| Formula | System | Functional | Remark | Segregation energy from the same sort of site in bulk CoSi2 (negative if bound) at the most stable site [eV] |
|---|---|---|---|---|
| Ru_Co at the Σ5 (310)[001] STGB in fluorite-type CoSi2 | boundary loaded with 1.12 solute atoms per nm² | DFT (PBEsol) | not checked against measurements; a lower structure may exist | -1.27 |